Relaxed structures from a DFT study of these cases:
- an O vacancy with added F near the interface of amorphous ZrO2 on amorphous Al2O3
- an O vacancy near the interface of amorphous ZrO2 on amorphous Al2O3

They can include metastable forms and reference structures, such as a clean host or a free molecule. Learned potentials proposed many of the starting structures, and made any amorphous part.

A periodic cell (Al52FO157Zr40, charge -1), relaxed in r2SCAN:
250
Lattice="11 0 0 0 11 0 0 0 23.5601" pbc="T T T"
O 0.717 4.497 0.097
Al 3.298 7.149 0.104
Zr 0.067 6.569 0.153
Zr 1.128 9.476 0.335
Zr 4.637 2.21 0.407
O 6.896 7.21 0.45
O 9.605 3.077 0.496
O 2.362 0.156 0.575
O 3.762 5.423 0.555
Zr 8.15 1.723 0.817
O 10.187 8.381 0.927
O 8.814 10.84 1.014
Zr 4.538 9.979 1.101
Zr 8.034 8.741 1.168
O 1.743 7.548 1.28
O 7.424 4.99 1.497
O 4.391 7.796 1.453
O 0.854 1.915 1.637
Zr 5.402 5.831 1.846
O 6.375 9.896 1.823
O 4.406 1.036 1.999
O 5.009 3.646 1.989
Zr 0.016 3.782 2.11
O 10.351 5.839 2.085
O 0.784 9.855 2.335
O 7.047 1.567 2.603
Zr 2.071 0.562 2.745
O 3.359 9.848 2.785
O 1.693 4.249 2.989
Zr 10.456 8.096 2.957
Zr 8.442 5.496 3.162
Zr 2.916 7.914 3.244
O 8.53 9.155 3.211
O 6.683 6.757 3.349
O 3.931 6.156 3.375
Zr 5.229 2.376 3.547
O 9.542 3.653 3.555
Zr 7.331 10.762 3.629
O 1.161 7.053 3.925
O 3.325 1.57 4.111
O 9.066 0.775 4.219
O 6.946 3.946 4.187
O 9.388 6.992 4.442
O 0.989 0.738 4.481
Zr 2.717 4.882 4.514
O 5.956 9.502 4.506
O 4.434 3.857 4.72
Zr 7.441 7.916 4.917
O 10.904 9.044 4.917
Zr 8.373 2.584 4.959
O 6.509 1.422 5.157
O 3.34 8.28 5.27
Zr 10.38 10.857 5.507
O 1.741 3.353 5.601
O 8.372 9.713 5.694
O 7.479 6.042 5.812
Zr 0.135 7.165 5.773
Zr 2.361 1.408 5.949
Zr 5.915 4.68 5.965
O 1.708 5.839 6.079
Zr 4.73 9.399 6.184
O 4.181 0.384 6.314
O 10.062 2.027 6.299
O 10.228 5.424 6.473
O 4.265 5.859 6.502
O 7.753 3.535 6.684
O 6.433 8.29 6.689
O 1.351 10.866 6.817
O 4.899 3.199 7.192
Zr 0.714 4.122 7.178
Zr 5.78 1.347 7.437
O 1.028 8.025 7.412
Zr 2.93 6.856 7.548
Zr 8.464 5.363 7.595
O 9.948 10.446 7.572
O 7.787 0.784 7.678
Zr 7.834 9.557 7.663
O 1.619 2.37 7.926
O 8.919 7.581 7.912
O 3.701 8.705 8.026
O 5.821 10.309 8.01
O 6.429 5.266 8.054
Zr 9.537 1.613 8.239
O 10.005 3.759 8.441
Zr 0.744 9.829 8.411
O 1.613 5.425 8.495
O 3.958 0.955 8.923
Zr 5.085 4.185 9.001
O 6.143 2.384 9.262
O 0.037 0.768 9.517
O 4.045 6.091 9.453
O 8.596 5.614 9.634
Zr 4.308 10.006 9.567
O 8.472 9.551 9.665
Zr 2.213 1.712 9.771
O 3.217 3.621 9.811
O 2.171 10.383 9.875
Zr 9.412 7.534 9.964
O 8.947 2.18 10.131
O 0.049 8.754 10.094
F 2.031 7.372 10.175
O 5.873 8.496 10.17
Zr 2.135 5.25 10.44
O 0.826 3.695 10.643
Zr 9.613 4.082 10.606
O 5.716 10.935 10.846
Zr 5.572 1.907 11.148
O 5.587 4.102 11.076
O 10.656 6.08 11.085
Zr 4.676 7.178 11.084
Zr 7.285 9.706 11.265
O 3.627 8.903 11.364
Zr 10.151 0.885 11.45
O 3.654 1.63 11.478
Zr 1.491 9.021 11.612
O 8.435 7.909 11.658
O 1.248 1.427 11.793
O 8.169 0.443 11.983
O 3.199 6.022 12.117
O 8.279 4.456 12.17
O 6.248 6.545 12.245
O 10.168 2.747 12.28
Al 6.568 4.791 12.305
O 10.9 10.117 12.34
Al 0.873 3.177 12.38
Al 2.706 1.237 12.937
Al 10.784 6.288 12.852
O 6.416 2.172 12.98
O 1.124 7.491 13.009
O 0.701 4.803 13.201
Al 7.583 7.381 13.181
O 6.963 9.124 13.232
O 2.1 10.452 13.369
O 2.22 2.921 13.545
Al 8.084 1.397 13.555
O 9.135 6.338 13.698
Al 2.747 6.622 13.779
O 4.204 0.66 13.861
O 9.787 0.763 13.883
O 6.652 4.661 14.066
O 3.548 8.208 14.14
Al 0.28 10.694 14.085
Al 8.435 4.587 14.161
Al 3.555 10.014 14.437
Al 5.578 1.556 14.453
O 8.639 2.854 14.49
O 4.391 5.899 14.606
O 7.004 0.511 14.74
Al 1.531 4.089 14.846
O 6.784 7.309 14.933
Al 6.848 9.749 14.884
O 0.854 1.203 15.058
Al 10.212 2.133 15.104
O 1.965 5.835 15.238
Al 4.914 7.56 15.18
Al 5.412 4.67 15.299
O 5.171 9.503 15.439
O 10.807 9.658 15.438
O 5.189 2.895 15.539
O 10.826 3.847 15.473
O 8.219 9.195 15.848
O 8.434 5.228 15.974
O 2.982 10.728 15.954
Al 8.201 7.325 16.114
Al 2.169 1.304 16.236
O 2.364 3.166 16.171
O 9.975 7.098 16.406
O 9.632 1.224 16.512
Al 10.23 5.188 16.615
Al 9.322 10.425 16.579
Al 0.044 8.473 16.737
O 4.337 7.376 16.844
Al 2.236 6.243 16.991
O 5.855 4.907 17.054
O 5.226 0.77 17.214
Al 4.334 10.29 17.15
Al 5.475 2.433 17.291
O 1.627 7.918 17.341
O 7.226 2.838 17.527
Al 7.638 4.642 17.499
O 0.697 5.499 17.538
O 7.358 7.168 17.686
Al 8.494 1.65 17.758
O 7.997 10.973 17.811
O 2.436 1.513 17.94
O 10.322 9.705 17.871
Al 2.513 3.359 17.966
O 3.177 5.165 18.045
Al 5.619 7.639 18.006
O 9.56 4.325 18.081
O 5.567 9.376 18.184
O 2.998 10.06 18.397
O 4.373 3.142 18.545
Al 4.88 4.972 18.621
Al 2.141 8.653 18.88
Al 6.943 10.175 18.937
O 1.133 3.533 19.128
Al 0.125 5.047 19.229
O 7.613 5.1 19.233
O 9.152 2.01 19.318
O 5.301 6.581 19.346
Al 2.653 0.483 19.462
Al 8.027 6.916 19.458
Al 10.643 10.355 19.531
O 9.77 6.787 19.624
O 7.702 8.785 19.715
O 0.832 0.608 19.765
Al 8.797 3.8 19.758
O 0.68 8.96 19.826
O 6.68 0.409 20.233
O 1.147 6.208 20.163
O 3.051 7.907 20.158
Al 0.962 2.292 20.385
O 5.309 4.41 20.39
O 2.723 1.997 20.454
Al 3.956 3.2 20.586
Al 0.025 7.519 20.585
Al 8.274 1.217 20.71
O 10.222 4.231 20.727
O 9.424 10.739 20.718
O 3.72 10.626 20.765
O 7.795 3.003 20.989
Al 2.706 6.302 21.017
Al 5.697 6.041 21.148
O 7.272 6.892 21.176
Al 5.273 0.246 21.431
O 2.981 4.516 21.352
Al 7.25 8.634 21.433
Al 3.961 8.861 21.384
O 5.045 2.196 21.588
O 5.664 9.343 21.612
Al 6.38 3.396 21.85
O 4.328 6.935 21.921
O 0.43 2.418 22.085
O 0.116 8.029 22.262
O 8.339 1.042 22.459
Al 10.328 3.856 22.542
O 6.347 5.014 22.539
O 8.358 9.161 22.642
Al 9.375 10.622 22.634
O 1.972 6.344 22.67
O 9.397 5.52 22.94
O 3.139 8.918 23.037
O 0.093 10.971 23.022
Al 2.498 4.543 23.124
O 5.11 0.302 23.214
O 2.761 2.77 23.432
Al 7.694 5.735 23.424
Al 1.255 1.502 23.463
O 6.572 2.674 23.517

A periodic cell (Al52FO157Zr40, net moment 1 μB), relaxed in r2SCAN:
250
Lattice="11 0 0 0 11 0 0 0 23.5601" pbc="T T T"
O 0.701 4.491 0.105
Zr 0.033 6.551 0.147
Al 3.268 7.127 0.084
Zr 4.617 2.234 0.425
Zr 1.107 9.452 0.378
O 9.604 3.073 0.495
O 3.724 5.405 0.543
O 6.963 7.209 0.451
O 2.315 0.14 0.575
Zr 8.128 1.762 0.818
O 10.149 8.326 1.006
Zr 4.478 9.96 1.046
Zr 8.034 8.757 1.143
O 1.692 7.534 1.252
O 4.361 7.77 1.417
O 8.553 10.905 1.448
O 7.43 4.977 1.542
O 0.836 1.911 1.65
O 6.296 9.764 1.768
Zr 5.363 5.809 1.859
O 4.376 1.058 2.001
O 4.996 3.669 1.985
Zr 10.991 3.78 2.131
O 10.277 5.83 2.097
O 0.781 9.8 2.385
O 7.002 1.672 2.625
O 3.347 9.863 2.741
Zr 2.065 0.569 2.759
O 1.644 4.266 3.021
Zr 10.572 8.021 3.036
Zr 2.933 7.924 3.249
O 8.529 9.023 3.201
Zr 8.35 5.404 3.293
O 3.929 6.158 3.368
O 6.668 6.741 3.352
Zr 7.4 10.786 3.367
O 9.493 3.58 3.543
Zr 5.172 2.41 3.586
O 1.242 7.01 3.905
O 3.289 1.583 4.115
O 6.951 3.987 4.205
O 8.985 0.697 4.333
O 9.394 6.956 4.431
O 0.957 0.734 4.469
Zr 2.628 4.996 4.543
O 6.083 9.631 4.515
O 4.388 3.93 4.691
Zr 7.456 7.958 4.907
Zr 8.342 2.548 5.01
O 10.969 8.965 4.959
O 6.405 1.568 5.218
O 3.423 8.361 5.205
Zr 10.409 10.796 5.54
O 1.779 3.404 5.618
O 7.488 6.042 5.779
O 8.572 9.514 5.772
Zr 2.323 1.428 5.954
Zr 5.853 4.743 5.956
O 1.587 5.921 6.143
Zr 10.9 7.163 6.052
Zr 4.762 9.469 6.158
O 4.133 0.438 6.333
O 10.073 2.04 6.3
O 10.172 5.191 6.301
O 4.186 5.916 6.452
O 7.7 3.504 6.713
O 6.466 8.348 6.698
O 1.312 10.873 6.799
O 4.844 3.283 7.2
Zr 0.717 4.125 7.181
Zr 5.763 1.449 7.389
O 1.089 8.103 7.465
O 7.8 0.827 7.602
Zr 8.482 5.29 7.562
Zr 2.897 6.912 7.576
Zr 7.807 9.708 7.617
O 9.948 10.502 7.626
O 9.398 7.313 7.722
O 1.614 2.356 7.923
O 6.419 5.332 8.006
O 3.746 8.75 8
O 5.819 10.401 7.969
Zr 9.569 1.638 8.236
O 10.009 3.773 8.457
O 1.572 5.459 8.523
Zr 0.765 9.885 8.46
O 4.011 1.021 8.977
Zr 5.102 4.25 9.006
O 6.187 2.457 9.215
O 0.06 0.798 9.536
O 4.038 6.132 9.45
O 8.418 9.317 9.526
O 8.567 5.608 9.617
Zr 4.334 10.039 9.557
Zr 2.234 1.758 9.792
O 3.23 3.656 9.797
Zr 9.484 7.463 9.92
O 2.204 10.425 9.87
O 8.95 2.175 10.132
O 0.054 8.778 10.107
F 2.039 7.398 10.189
O 5.856 8.512 10.164
Zr 2.132 5.262 10.447
O 0.848 3.682 10.643
Zr 9.602 4.074 10.615
O 5.793 10.945 10.807
Zr 5.575 1.914 11.075
O 5.582 4.115 11.069
O 10.677 6.06 11.078
Zr 4.67 7.205 11.1
Zr 7.325 9.654 11.226
O 3.637 8.942 11.368
Zr 10.19 0.898 11.462
O 3.67 1.656 11.49
O 8.5 7.882 11.634
Zr 1.51 9.026 11.637
O 1.271 1.435 11.809
O 8.231 0.371 11.95
O 3.204 6.036 12.119
O 8.276 4.456 12.162
O 6.263 6.551 12.23
O 10.181 2.763 12.281
Al 6.565 4.795 12.299
O 10.93 10.131 12.339
Al 0.891 3.184 12.388
Al 2.73 1.243 12.946
O 6.45 2.141 12.912
Al 10.791 6.286 12.855
O 1.124 7.495 13.01
O 0.722 4.81 13.199
Al 7.616 7.367 13.156
O 6.979 9.106 13.188
O 2.118 10.456 13.383
Al 8.103 1.374 13.519
O 2.232 2.922 13.561
O 9.144 6.319 13.694
O 4.229 0.652 13.846
Al 2.759 6.617 13.786
O 9.809 0.77 13.87
O 6.646 4.641 14.058
O 3.562 8.204 14.136
Al 0.303 10.701 14.085
Al 8.431 4.571 14.162
Al 5.608 1.559 14.396
Al 3.581 10.016 14.441
O 8.636 2.838 14.475
O 4.398 5.887 14.606
O 7.017 0.494 14.704
Al 6.857 9.729 14.849
Al 1.537 4.091 14.852
O 6.796 7.311 14.915
O 0.859 1.202 15.075
Al 10.212 2.131 15.104
O 1.97 5.837 15.24
Al 4.927 7.55 15.178
Al 5.411 4.648 15.297
O 5.189 9.498 15.434
O 10.812 9.645 15.407
O 5.207 2.861 15.531
O 10.826 3.845 15.467
O 8.223 9.19 15.831
O 8.431 5.215 15.974
O 3.02 10.752 15.955
Al 8.2 7.322 16.111
Al 2.183 1.314 16.237
O 2.376 3.177 16.178
O 9.976 7.087 16.39
O 9.626 1.218 16.511
Al 10.23 5.185 16.611
Al 9.319 10.418 16.558
Al 0.057 8.457 16.694
O 4.344 7.365 16.841
Al 2.245 6.238 16.991
O 5.853 4.892 17.053
Al 4.346 10.294 17.166
O 5.252 0.757 17.321
Al 5.481 2.425 17.296
O 1.63 7.912 17.328
O 7.23 2.834 17.525
Al 7.64 4.635 17.502
O 0.704 5.49 17.531
O 7.359 7.166 17.69
Al 8.487 1.639 17.761
O 10.34 9.689 17.826
O 8.011 10.956 17.823
O 2.452 1.52 17.942
Al 2.519 3.366 17.97
Al 5.617 7.632 18.009
O 9.564 4.335 18.092
O 3.181 5.17 18.062
O 5.561 9.363 18.2
O 2.987 10.056 18.391
O 4.38 3.149 18.561
Al 4.889 4.971 18.627
Al 2.14 8.642 18.869
Al 6.931 10.182 18.944
O 1.138 3.529 19.131
Al 0.125 5.037 19.217
O 7.602 5.088 19.243
O 9.115 2.025 19.331
O 5.309 6.575 19.356
Al 10.678 10.353 19.443
Al 2.665 0.482 19.453
Al 8.005 6.918 19.469
O 9.745 6.799 19.632
O 0.837 0.609 19.75
O 7.673 8.79 19.747
Al 8.795 3.807 19.775
O 0.679 8.958 19.822
O 1.131 6.215 20.148
O 3.05 7.899 20.15
O 6.687 0.402 20.272
Al 0.969 2.289 20.385
O 5.322 4.407 20.417
O 2.724 1.985 20.464
Al 3.955 3.194 20.576
Al 0.007 7.521 20.581
O 9.428 10.738 20.598
Al 8.254 1.241 20.734
O 10.232 4.227 20.729
O 3.728 10.615 20.757
Al 2.69 6.293 20.999
O 7.827 3.011 21.064
Al 5.688 6.045 21.171
O 7.262 6.891 21.196
O 2.97 4.509 21.339
Al 5.258 0.256 21.446
Al 3.948 8.855 21.382
Al 7.229 8.629 21.463
O 5.044 2.195 21.581
O 5.648 9.338 21.68
Al 6.358 3.415 21.843
O 4.307 6.932 21.927
O 0.413 2.387 22.085
O 0.041 8.042 22.27
Al 9.479 10.558 22.362
O 8.424 0.956 22.501
Al 10.319 3.841 22.539
O 6.323 5.018 22.579
O 1.935 6.34 22.644
O 8.37 9.22 22.656
O 9.382 5.498 22.938
O 3.097 8.913 23.029
Al 2.472 4.533 23.11
O 0.03 10.938 23.076
O 5.084 0.328 23.223
O 2.736 2.759 23.429
Al 1.243 1.51 23.48
O 6.565 2.663 23.503
Al 7.695 5.694 23.464

A periodic cell (Al52FO157Zr40, charge +1), relaxed in r2SCAN:
250
Lattice="11 0 0 0 11 0 0 0 23.5601" pbc="T T T"
O 0.718 4.505 0.105
Zr 0.024 6.534 0.181
Zr 1.124 9.466 0.303
Zr 4.619 2.233 0.426
O 2.324 0.135 0.506
O 9.61 3.078 0.509
O 3.846 5.357 0.496
O 6.97 7.18 0.521
Zr 8.108 1.782 0.794
O 9.893 8.165 1.002
Zr 7.934 8.864 1.028
Zr 4.422 9.991 1.039
O 1.384 7.629 1.443
O 4.32 7.73 1.438
O 8.523 10.906 1.382
O 0.848 1.915 1.626
O 7.453 4.932 1.578
O 6.232 9.774 1.778
Zr 5.404 5.731 1.901
O 4.306 1.02 1.988
O 5 3.621 2.037
Zr 10.994 3.769 2.146
O 10.198 5.747 2.085
O 0.592 9.946 2.254
O 6.938 1.595 2.564
Zr 2.023 0.58 2.748
O 3.198 9.803 2.681
Zr 10.643 8.163 2.925
O 1.663 4.285 2.992
O 8.474 8.953 3.093
Zr 2.975 7.854 3.251
Zr 8.352 5.332 3.367
O 3.954 6.078 3.378
O 6.689 6.672 3.362
Zr 7.415 10.765 3.399
Zr 5.182 2.307 3.6
O 9.537 3.573 3.616
O 1.201 7.05 3.938
O 3.28 1.559 4.112
O 9.032 0.691 4.249
O 6.992 3.921 4.213
O 9.445 6.97 4.326
O 0.968 0.721 4.475
O 6.078 9.586 4.474
Zr 2.72 4.838 4.553
O 4.453 3.827 4.739
O 10.974 9.038 4.832
Zr 7.494 7.933 4.871
Zr 8.36 2.496 5.054
O 6.475 1.469 5.168
O 3.439 8.316 5.165
Zr 10.393 10.813 5.547
O 1.736 3.332 5.6
O 7.572 5.992 5.716
O 8.547 9.542 5.723
Zr 0.126 7.143 5.772
Zr 2.347 1.375 5.978
Zr 5.912 4.706 5.983
O 1.709 5.838 6.077
Zr 4.798 9.417 6.145
O 4.186 0.388 6.295
O 10.07 1.973 6.302
O 10.239 5.402 6.449
O 4.249 5.87 6.448
O 6.467 8.268 6.633
O 7.77 3.514 6.723
O 1.337 10.825 6.795
O 4.929 3.22 7.204
Zr 0.728 4.108 7.198
Zr 5.789 1.348 7.443
O 1.042 8.019 7.384
O 7.81 0.761 7.612
Zr 8.491 5.344 7.601
Zr 2.936 6.851 7.569
O 9.966 10.433 7.605
Zr 7.87 9.518 7.657
O 1.64 2.341 7.911
O 8.95 7.529 7.915
O 6.433 5.309 7.999
O 3.724 8.702 7.967
O 5.849 10.289 7.967
Zr 9.546 1.59 8.26
O 10.027 3.744 8.434
Zr 0.763 9.815 8.441
O 1.621 5.417 8.493
O 3.996 0.945 8.905
Zr 5.129 4.191 9.016
O 6.187 2.383 9.253
O 4.073 6.09 9.436
O 0.061 0.758 9.521
Zr 4.337 9.986 9.54
O 8.594 5.581 9.639
O 8.484 9.515 9.647
Zr 2.249 1.709 9.776
O 3.253 3.622 9.772
O 2.204 10.38 9.856
Zr 9.429 7.503 9.974
O 8.962 2.167 10.134
F 2.056 7.363 10.138
O 5.892 8.483 10.148
O 0.069 8.735 10.096
Zr 2.168 5.24 10.438
O 0.866 3.683 10.637
Zr 9.628 4.071 10.625
O 5.745 10.923 10.811
Zr 5.615 1.89 11.137
O 5.613 4.091 11.074
O 10.662 6.062 11.088
Zr 4.707 7.172 11.085
O 3.651 8.896 11.343
Zr 7.307 9.695 11.261
Zr 10.182 0.876 11.46
O 3.688 1.641 11.459
Zr 1.521 9.007 11.622
O 8.452 7.9 11.659
O 1.286 1.42 11.787
O 8.194 0.426 11.981
O 3.217 6.023 12.103
O 8.298 4.443 12.182
O 6.268 6.526 12.248
O 10.203 2.742 12.279
Al 6.584 4.769 12.322
O 10.941 10.118 12.332
Al 0.91 3.171 12.379
Al 2.746 1.235 12.926
Al 10.797 6.279 12.858
O 6.458 2.178 12.964
O 1.142 7.483 12.997
O 0.73 4.799 13.198
Al 7.598 7.372 13.18
O 6.963 9.115 13.22
O 2.135 10.452 13.378
O 2.257 2.919 13.544
Al 8.117 1.39 13.555
O 9.146 6.331 13.703
O 4.258 0.647 13.818
Al 2.769 6.617 13.774
O 9.819 0.762 13.877
O 6.658 4.629 14.084
O 3.578 8.205 14.127
Al 0.319 10.701 14.078
Al 8.446 4.579 14.181
Al 5.612 1.561 14.418
Al 3.599 10.02 14.439
O 8.665 2.847 14.493
O 4.403 5.871 14.595
O 7.022 0.508 14.739
Al 1.549 4.107 14.839
O 6.793 7.304 14.927
Al 6.859 9.74 14.874
O 0.882 1.214 15.053
Al 10.243 2.142 15.101
O 1.976 5.855 15.236
Al 4.928 7.538 15.169
Al 5.407 4.632 15.308
O 10.831 9.655 15.407
O 10.848 3.86 15.48
O 5.188 9.503 15.454
O 5.204 2.834 15.578
O 8.235 9.193 15.835
O 8.448 5.227 15.982
O 3.061 10.801 15.95
Al 8.216 7.322 16.099
Al 2.193 1.346 16.224
O 2.39 3.2 16.168
O 9.99 7.098 16.393
O 9.675 1.234 16.514
Al 9.335 10.433 16.548
Al 10.255 5.205 16.62
Al 0.066 8.467 16.695
O 4.316 7.337 16.826
Al 2.28 6.269 16.984
O 5.85 4.905 17.057
Al 4.337 10.309 17.181
Al 5.501 2.41 17.341
O 1.639 7.934 17.34
O 5.298 0.733 17.46
O 7.246 2.861 17.538
Al 7.638 4.675 17.508
O 0.725 5.528 17.548
Al 8.522 1.676 17.741
O 7.359 7.154 17.67
O 8.018 -0.001 17.784
O 10.346 9.698 17.824
O 2.457 1.547 17.933
Al 2.515 3.392 17.961
Al 5.61 7.613 17.979
O 9.579 4.379 18.11
O 3.18 5.18 18.073
O 5.528 9.336 18.185
O 2.971 10.078 18.398
O 4.382 3.157 18.574
Al 4.884 4.972 18.623
Al 2.127 8.665 18.882
Al 6.875 10.253 18.858
O 1.142 3.556 19.13
Al 0.131 5.064 19.225
O 9.139 2.051 19.319
O 7.607 5.123 19.256
O 5.302 6.578 19.34
Al 2.651 0.516 19.444
Al 8.024 6.969 19.434
Al 10.671 10.375 19.43
O 9.753 6.851 19.648
O 0.827 0.635 19.736
O 7.671 8.862 19.651
Al 8.797 3.831 19.769
O 0.675 8.988 19.852
O 1.105 6.224 20.23
O 3.034 7.913 20.17
O 6.674 0.425 20.252
Al 0.947 2.314 20.375
O 5.313 4.419 20.426
O 2.705 2.008 20.471
Al 3.938 3.214 20.58
Al 0.002 7.557 20.619
O 9.421 10.771 20.579
Al 8.242 1.266 20.696
O 10.234 4.23 20.735
O 3.712 10.648 20.763
O 7.802 3.02 21.026
Al 2.683 6.308 21.021
Al 5.758 6.06 21.117
O 7.276 6.979 21.144
Al 7.228 8.714 21.347
Al 3.953 8.905 21.347
Al 5.254 0.293 21.434
O 2.958 4.535 21.357
O 5.028 2.216 21.592
O 5.644 9.374 21.654
Al 6.352 3.443 21.822
O 4.375 6.94 21.89
O 0.412 2.398 22.086
O 0.088 8.075 22.326
Al 9.471 10.614 22.334
O 8.416 1.006 22.477
Al 10.323 3.848 22.54
O 6.409 5.055 22.53
O 8.338 9.281 22.587
O 2.018 6.395 22.745
O 9.393 5.497 22.934
O 3.143 8.884 23.039
O 0.025 10.944 23.049
Al 2.494 4.542 23.128
O 5.099 0.338 23.224
O 2.745 2.768 23.436
Al 1.256 1.523 23.454
O 6.551 2.708 23.496
Al 7.727 5.682 23.508
Al 3.521 7.081 23.515
